Relaxed structures from a DFT study of Cu on Ga's site at the Ga core of the perfect 60° dislocation in GaAs (F-43m)

They can include metastable forms and reference structures, such as a clean host or a free molecule. Learned potentials proposed many of the starting structures, and made any amorphous part.

The defect in the dipole's cell (As288CuGa287, charge -2), relaxed in r2SCAN:
576
Lattice="18.9511 -19.7375 -0.8986 22.6495 19.7375 0.508 0 0 16.0337" pbc="T T T"
As 24.839 -0.43 -0.247
As 23.022 -3.707 0.004
Ga 18.339 -2.88 -0.006
Ga 25.331 -2.866 0.006
Ga 23.182 -6.17 0.137
As 16.103 -3.754 0.085
As 20.637 -16.86 0.216
Ga 23.015 -16.026 0.21
As 23.184 -13.558 0.239
As 25.605 -10.274 0.229
Ga 20.922 -9.455 0.224
As 20.874 -6.993 0.162
As 27.958 -6.92 0.2
Ga 16.267 -6.196 0.226
As 30.334 -3.441 0.172
Ga 16.073 -16.054 0.291
As 16.259 -13.593 0.34
Ga 25.549 -12.764 0.251
Ga 18.562 -12.749 0.274
As 18.618 -10.29 0.272
Ga 27.952 -9.434 0.266
Ga 30.3 -5.981 0.263
Ga 14.064 -9.485 0.395
As 14.012 -7.06 0.395
Ga 11.647 -3.015 0.419
As 11.142 -0.64 0.385
As 11.782 -10.295 0.522
Ga 32.862 -2.671 0.5
Ga 9.476 -6.367 0.627
As 7.163 -7.044 0.731
As 9.473 -3.983 0.749
As 40.435 -0.441 0.659
Ga 35.731 0.44 0.773
Ga 5.168 -2.854 0.881
As 33.254 -0.259 0.929
As 36.408 2.856 0.883
Ga 1.196 0.44 1.046
Ga 34.432 7.031 0.983
As 5.704 -0.436 1.077
Ga 8.13 0.332 1.07
As 8.819 2.746 1.139
Ga 32.158 3.932 1.093
As 32.126 6.335 1.082
As 29.923 3.07 1.204
As 11.315 6.005 1.247
Ga 27.561 7.091 1.241
Ga 29.816 10.284 1.171
Ga 11.357 3.454 1.262
Ga 13.654 6.928 1.322
As 13.659 9.448 1.271
As 27.519 9.51 1.259
Ga 16.007 10.272 1.346
Ga 25.332 13.591 1.346
Ga 25.47 3.728 1.425
As 18.41 6.151 1.404
As 25.319 6.18 1.352
Ga 20.719 6.98 1.402
As 20.673 9.442 1.377
Ga 22.979 10.28 1.353
As 23.029 12.738 1.384
As 16.07 12.755 1.352
Ga 18.429 13.558 1.396
As 25.501 16.044 1.426
As 14.449 -0.541 1.542
As 16.257 2.836 1.457
As 23.222 2.861 1.498
Ga 18.563 3.685 1.486
As 18.627 16.018 1.455
Ga 20.996 16.86 1.467
As 21.365 -0.441 1.734
As 28.32 -0.348 1.729
Ga 16.68 0.387 1.662
Ga 23.625 0.418 1.71
As 19.523 -3.716 2.02
Ga 21.8 -2.881 1.978
As 26.613 -3.651 2.053
Ga 14.936 -2.927 2.072
Ga 28.963 -2.751 2.106
Ga 19.52 -16.026 2.228
Ga 22.031 -12.735 2.244
As 22.091 -10.269 2.23
Ga 24.421 -9.45 2.223
As 17.421 -7.015 2.23
As 24.391 -6.976 2.157
Ga 19.699 -6.172 2.158
Ga 26.719 -6.126 2.18
As 17.189 -16.885 2.269
As 19.703 -13.567 2.268
As 29.12 -10.313 2.289
Ga 17.477 -9.463 2.281
As 31.482 -6.879 2.299
Ga 30.303 0.898 2.313
Ga 15.161 -12.74 2.358
As 15.195 -10.3 2.383
Ga 12.872 -6.263 2.417
Ga 33.865 -6.111 2.449
As 12.753 -3.848 2.403
Ga 10.639 -9.519 2.547
As 34.032 -3.64 2.48
As 10.615 -7.119 2.604
Ga 36.458 -2.86 2.565
As 36.992 -0.435 2.661
Ga 39.351 0.416 2.661
Ga 6.075 -6.205 2.761
Ga 8.461 -3.092 2.796
As 6.158 -3.772 2.86
Ga 35.365 3.766 2.905
Cu 32.46 0.64 3.039
As 33.129 2.955 3.036
As 35.527 6.197 2.964
As 9.048 -0.724 3.097
As 2.263 -0.411 3.052
Ga 4.641 0.438 3.081
As 5.198 2.866 3.111
Ga 7.648 3.623 3.139
Ga 30.995 7.12 3.1
Ga 28.793 3.942 3.19
As 7.758 6.115 3.161
As 28.706 6.345 3.225
Ga 10.139 6.897 3.231
As 30.965 9.525 3.153
As 12.669 2.708 3.305
Ga 12.491 10.333 3.253
Ga 26.397 10.308 3.286
As 26.426 12.746 3.334
Ga 13.148 0.237 3.425
As 26.633 2.897 3.414
Ga 14.992 3.638 3.419
As 14.881 6.124 3.351
As 21.89 6.158 3.41
Ga 17.212 6.967 3.395
Ga 24.172 7.003 3.36
As 17.183 9.443 3.361
As 24.116 9.455 3.35
Ga 19.513 10.265 3.382
As 19.573 12.73 3.402
Ga 21.901 13.566 3.399
Ga 24.428 16.892 3.446
As 19.774 2.858 3.515
Ga 22.053 3.699 3.489
As 22.095 16.024 3.467
As 17.906 -0.443 3.714
As 24.819 -0.429 3.749
Ga 20.17 0.41 3.703
Ga 27.063 0.448 3.69
As 23.02 -3.707 4.011
Ga 18.341 -2.878 4.003
Ga 25.327 -2.861 4.008
Ga 23.182 -6.168 4.144
As 16.105 -3.751 4.094
As 20.635 -16.859 4.225
Ga 23.014 -16.025 4.219
As 23.186 -13.557 4.247
As 25.609 -10.27 4.237
Ga 20.924 -9.452 4.232
As 20.875 -6.992 4.17
As 27.97 -6.908 4.206
Ga 16.27 -6.192 4.234
As 30.383 -3.411 4.168
Ga 16.099 -16.044 4.288
As 16.272 -13.587 4.344
Ga 25.55 -12.761 4.26
Ga 18.57 -12.744 4.281
As 18.621 -10.287 4.279
Ga 27.957 -9.425 4.274
Ga 30.315 -5.954 4.268
Ga 14.069 -9.477 4.402
As 14.015 -7.053 4.404
Ga 11.646 -3.015 4.428
As 11.14 -0.639 4.394
As 11.787 -10.279 4.53
Ga 32.988 -2.688 4.496
Ga 9.475 -6.367 4.636
As 7.162 -7.046 4.741
As 40.412 -0.43 4.679
As 33.681 -0.344 4.745
Ga 35.993 0.402 4.707
As 9.472 -3.983 4.758
Ga 5.168 -2.854 4.89
As 36.458 2.853 4.854
Ga 32.148 3.999 4.991
Ga 34.438 7.051 4.979
As 5.705 -0.437 5.087
Ga 8.131 0.333 5.079
Ga 1.181 0.441 5.062
Ga 30.563 0.8 5.14
As 8.819 2.746 5.148
As 32.127 6.386 5.087
As 29.902 3.163 5.164
Ga 29.816 10.282 5.182
Ga 11.357 3.455 5.271
As 11.316 6.006 5.256
Ga 13.654 6.929 5.331
Ga 27.57 7.078 5.26
As 13.66 9.449 5.279
As 27.523 9.501 5.277
Ga 25.473 3.731 5.397
As 18.411 6.151 5.413
As 25.321 6.183 5.358
Ga 20.719 6.98 5.409
As 20.673 9.442 5.386
Ga 16.007 10.278 5.356
Ga 22.979 10.28 5.363
As 23.029 12.738 5.394
As 16.065 12.761 5.365
Ga 18.424 13.563 5.41
Ga 25.332 13.593 5.355
As 25.501 16.045 5.434
As 16.257 2.836 5.466
As 23.227 2.86 5.505
Ga 18.563 3.685 5.495
As 18.62 16.026 5.473
Ga 20.989 16.869 5.481
As 14.448 -0.541 5.551
As 21.378 -0.437 5.748
As 28.406 -0.292 5.673
Ga 16.68 0.387 5.67
Ga 23.643 0.418 5.724
As 19.526 -3.714 6.029
Ga 21.803 -2.878 5.985
As 26.622 -3.637 6.051
Ga 14.935 -2.927 6.081
Ga 28.962 -2.705 6.058
Ga 19.525 -16.024 6.24
As 22.094 -10.266 6.238
Ga 24.424 -9.445 6.23
As 17.422 -7.014 6.238
As 24.397 -6.969 6.163
Ga 19.7 -6.17 6.166
Ga 26.726 -6.115 6.181
As 17.194 -16.883 6.278
As 19.706 -13.564 6.277
Ga 22.034 -12.732 6.253
As 29.12 -10.313 6.297
Ga 17.479 -9.463 6.289
As 31.482 -6.881 6.306
Ga 15.166 -12.74 6.36
As 15.197 -10.3 6.389
Ga 12.871 -6.263 6.426
As 12.752 -3.849 6.411
Ga 33.863 -6.121 6.475
As 34.029 -3.652 6.53
Ga 10.638 -9.52 6.557
As 10.614 -7.12 6.614
Ga 36.452 -2.858 6.591
Ga 32.513 0.67 6.635
As 37.003 -0.435 6.735
Ga 39.36 0.416 6.717
Ga 6.074 -6.205 6.77
Ga 8.46 -3.092 6.805
As 6.158 -3.772 6.87
Ga 35.422 3.759 6.869
As 33.137 3.045 6.97
As 35.53 6.194 6.956
As 9.047 -0.724 7.107
As 2.264 -0.411 7.062
Ga 4.641 0.438 7.089
As 5.198 2.866 7.12
Ga 7.647 3.623 7.147
Ga 30.991 7.119 7.111
Ga 28.785 3.878 7.182
As 7.758 6.115 7.17
As 28.719 6.299 7.244
Ga 10.138 6.897 7.238
As 30.963 9.523 7.168
As 12.669 2.708 7.314
Ga 12.49 10.332 7.26
Ga 26.396 10.311 7.294
As 26.425 12.748 7.344
Ga 13.147 0.237 7.433
As 26.608 2.917 7.418
Ga 14.992 3.638 7.427
As 14.881 6.124 7.359
As 21.889 6.158 7.418
Ga 17.212 6.967 7.404
Ga 24.172 7 7.366
As 17.183 9.442 7.37
As 24.117 9.453 7.359
Ga 19.513 10.264 7.391
As 19.573 12.729 7.41
Ga 21.901 13.566 7.408
As 19.775 2.857 7.522
Ga 22.054 3.7 7.491
As 22.096 16.025 7.474
Ga 24.429 16.892 7.455
Ga 27.15 0.509 7.626
As 17.905 -0.444 7.721
As 24.896 -0.413 7.749
Ga 20.169 0.409 7.709
As 23.03 -3.699 8.018
Ga 18.341 -2.879 8.011
Ga 25.34 -2.854 8.008
As 16.104 -3.753 8.102
As 20.639 -16.858 8.236
Ga 23.017 -16.024 8.229
As 25.608 -10.27 8.245
Ga 20.926 -9.45 8.24
As 20.88 -6.988 8.178
As 27.964 -6.911 8.212
Ga 16.268 -6.195 8.242
Ga 23.188 -6.163 8.15
As 30.341 -3.421 8.165
Ga 16.1 -16.045 8.292
As 23.186 -13.556 8.256
Ga 25.551 -12.761 8.268
Ga 18.569 -12.744 8.288
As 18.622 -10.286 8.288
Ga 27.955 -9.428 8.281
Ga 30.307 -5.967 8.272
As 16.267 -13.586 8.351
Ga 14.066 -9.485 8.408
As 14.013 -7.06 8.411
Ga 11.646 -3.015 8.437
As 11.139 -0.639 8.403
As 11.784 -10.295 8.535
Ga 32.877 -2.706 8.504
Ga 9.475 -6.368 8.645
As 40.44 -0.439 8.706
As 33.413 -0.271 8.719
Ga 35.849 0.442 8.704
As 7.162 -7.045 8.751
As 9.472 -3.984 8.766
Ga 5.166 -2.854 8.9
As 36.438 2.864 8.861
Ga 32.15 3.945 9.012
Ga 34.441 7.032 8.981
As 5.701 -0.436 9.098
Ga 8.128 0.332 9.089
Ga 1.198 0.442 9.08
As 32.131 6.343 9.084
As 8.818 2.746 9.157
As 29.905 3.119 9.185
Ga 29.815 10.283 9.192
Ga 11.356 3.454 9.28
As 11.315 6.005 9.264
Ga 13.653 6.928 9.339
Ga 27.57 7.076 9.256
As 13.659 9.448 9.287
As 27.523 9.499 9.281
Ga 25.462 3.732 9.419
As 18.411 6.151 9.422
As 25.322 6.182 9.368
Ga 20.719 6.98 9.419
As 20.673 9.442 9.395
Ga 16.008 10.268 9.369
Ga 22.979 10.279 9.371
As 16.071 12.75 9.379
As 23.028 12.738 9.403
Ga 18.428 13.557 9.421
Ga 25.331 13.592 9.366
As 25.5 16.045 9.445
As 16.258 2.836 9.474
As 23.221 2.858 9.512
Ga 18.565 3.685 9.502
As 18.627 16.018 9.486
Ga 20.996 16.862 9.493
As 14.449 -0.543 9.559
As 21.389 -0.437 9.746
As 28.29 -0.359 9.743
Ga 16.68 0.386 9.678
Ga 23.658 0.418 9.708
As 19.527 -3.714 10.036
Ga 21.805 -2.879 9.991
As 26.616 -3.65 10.062
Ga 14.935 -2.929 10.089
Ga 28.969 -2.763 10.107
Ga 30.269 0.913 10.099
Ga 19.518 -16.026 10.247
As 22.091 -10.268 10.246
Ga 24.422 -9.449 10.238
As 17.423 -7.014 10.246
As 24.393 -6.973 10.172
Ga 19.701 -6.17 10.174
Ga 26.722 -6.128 10.192
As 17.183 -16.885 10.286
As 19.702 -13.566 10.286
Ga 22.031 -12.734 10.261
As 29.12 -10.312 10.305
Ga 17.48 -9.462 10.297
As 31.479 -6.879 10.312
Ga 15.171 -12.737 10.372
As 15.196 -10.298 10.398
Ga 12.871 -6.266 10.433
As 12.752 -3.851 10.419
Ga 33.858 -6.111 10.469
As 34.013 -3.629 10.514
Ga 10.639 -9.527 10.563
As 10.614 -7.125 10.621
Ga 36.446 -2.857 10.59
As 36.935 -0.423 10.704
Ga 39.322 0.417 10.699
Ga 6.075 -6.206 10.779
Ga 8.461 -3.093 10.813
Ga 32.562 0.722 10.832
As 6.159 -3.773 10.877
Ga 35.451 3.777 10.894
As 33.161 3.083 11.012
As 35.532 6.205 10.971
As 9.049 -0.725 11.114
As 2.263 -0.411 11.083
Ga 4.641 0.439 11.105
As 5.197 2.866 11.131
Ga 31.002 7.102 11.114
Ga 7.647 3.623 11.157
Ga 28.772 3.914 11.197
As 7.758 6.115 11.178
Ga 10.138 6.897 11.247
As 30.966 9.51 11.171
As 12.669 2.707 11.322
As 28.715 6.321 11.251
Ga 12.49 10.33 11.268
Ga 26.399 10.302 11.303
Ga 13.148 0.236 11.441
As 26.608 2.911 11.433
Ga 14.992 3.637 11.435
As 14.881 6.123 11.367
As 21.891 6.155 11.427
Ga 17.212 6.964 11.414
Ga 24.173 7 11.377
As 17.184 9.439 11.381
As 24.117 9.452 11.367
Ga 19.513 10.263 11.401
As 19.574 12.729 11.424
As 26.427 12.741 11.351
Ga 21.902 13.565 11.419
As 19.775 2.856 11.531
Ga 22.054 3.697 11.504
As 22.096 16.024 11.49
Ga 24.428 16.893 11.466
As 17.911 -0.444 11.727
Ga 20.177 0.408 11.713
Ga 27.059 0.488 11.701
As 24.832 -0.433 11.772
As 23.022 -3.707 12.027
Ga 18.342 -2.88 12.019
Ga 25.332 -2.869 12.023
As 16.104 -3.754 12.11
As 20.626 -16.86 12.246
Ga 23.01 -16.026 12.238
Ga 20.923 -9.453 12.249
As 20.875 -6.992 12.186
As 27.961 -6.916 12.223
Ga 23.183 -6.17 12.161
As 30.345 -3.433 12.197
Ga 16.102 -16.045 12.308
As 23.182 -13.558 12.265
Ga 25.548 -12.764 12.277
Ga 18.568 -12.746 12.298
As 18.62 -10.288 12.296
As 25.606 -10.273 12.253
Ga 27.954 -9.433 12.291
Ga 16.268 -6.196 12.25
Ga 30.307 -5.982 12.288
As 16.266 -13.587 12.363
Ga 14.065 -9.485 12.419
As 14.012 -7.06 12.42
Ga 11.646 -3.018 12.444
As 11.141 -0.642 12.41
As 11.783 -10.294 12.546
Ga 32.892 -2.736 12.523
Ga 9.475 -6.371 12.653
As 40.381 -0.428 12.712
Ga 35.893 0.433 12.741
As 7.163 -7.052 12.757
As 9.472 -3.987 12.774
As 33.49 -0.32 12.798
Ga 5.171 -2.854 12.907
As 36.444 2.862 12.884
Ga 34.439 7.034 13.001
As 5.712 -0.437 13.104
Ga 8.136 0.333 13.096
Ga 1.165 0.442 13.087
Ga 32.138 3.956 13.061
As 32.127 6.351 13.103
As 8.821 2.747 13.165
As 29.891 3.128 13.193
Ga 29.818 10.274 13.199
Ga 11.359 3.455 13.288
As 11.316 6.006 13.272
Ga 13.654 6.928 13.347
Ga 27.572 7.067 13.282
As 13.659 9.449 13.295
As 27.525 9.492 13.293
Ga 25.467 3.732 13.441
As 18.411 6.147 13.43
As 25.321 6.181 13.379
Ga 20.719 6.977 13.426
As 20.674 9.439 13.402
Ga 16.005 10.278 13.373
Ga 22.979 10.276 13.379
As 23.032 12.734 13.41
As 16.063 12.765 13.382
Ga 18.423 13.566 13.428
Ga 25.333 13.592 13.369
As 25.505 16.043 13.45
As 16.257 2.835 13.482
As 23.224 2.858 13.525
Ga 18.563 3.682 13.511
As 18.611 16.031 13.495
Ga 20.982 16.869 13.5
As 14.449 -0.543 13.566
Ga 16.681 0.385 13.683
Ga 23.636 0.417 13.742
As 21.373 -0.44 13.762
As 28.276 -0.361 13.761
As 19.524 -3.716 14.045
Ga 21.802 -2.882 14.003
As 26.608 -3.655 14.075
Ga 14.935 -2.929 14.097
Ga 28.957 -2.768 14.13
Ga 30.275 0.902 14.058
Ga 24.42 -9.452 14.248
As 24.39 -6.977 14.181
Ga 19.699 -6.172 14.183
Ga 26.719 -6.132 14.204
As 17.171 -16.888 14.306
Ga 19.51 -16.029 14.26
As 19.698 -13.568 14.296
Ga 22.028 -12.737 14.27
As 22.089 -10.27 14.255
As 29.119 -10.315 14.315
Ga 17.477 -9.464 14.306
As 17.421 -7.016 14.255
As 31.478 -6.885 14.326
Ga 15.165 -12.74 14.384
As 15.194 -10.301 14.408
Ga 12.87 -6.266 14.442
As 12.752 -3.851 14.427
Ga 33.856 -6.11 14.484
As 34.004 -3.63 14.548
Ga 10.638 -9.526 14.575
As 10.614 -7.125 14.629
Ga 36.432 -2.85 14.607
Ga 39.288 0.417 14.736
Ga 6.076 -6.205 14.784
Ga 8.462 -3.092 14.82
As 36.883 -0.413 14.78
As 6.16 -3.773 14.885
Ga 32.541 0.7 14.871
Ga 35.436 3.768 14.918
As 33.148 3.067 15.043
As 35.527 6.199 14.986
As 9.05 -0.724 15.123
As 2.269 -0.414 15.071
Ga 4.645 0.438 15.102
As 5.199 2.866 15.135
Ga 30.999 7.103 15.138
Ga 7.648 3.623 15.163
As 7.758 6.114 15.186
As 30.965 9.51 15.182
As 12.67 2.708 15.33
Ga 28.794 3.88 15.257
As 28.721 6.298 15.27
Ga 10.138 6.895 15.255
Ga 12.49 10.327 15.278
Ga 26.394 10.314 15.306
Ga 13.149 0.236 15.449
Ga 14.992 3.638 15.443
As 14.881 6.124 15.376
As 21.888 6.156 15.435
Ga 17.212 6.965 15.419
Ga 24.17 6.999 15.388
As 17.184 9.441 15.384
As 24.117 9.452 15.375
Ga 19.514 10.262 15.405
As 19.576 12.727 15.423
As 26.425 12.749 15.357
Ga 21.904 13.564 15.422
As 19.773 2.856 15.54
As 26.612 2.907 15.452
Ga 22.052 3.699 15.515
As 22.099 16.022 15.486
Ga 24.431 16.89 15.468
As 17.901 -0.446 15.736
Ga 20.163 0.408 15.725
Ga 27.075 0.487 15.737
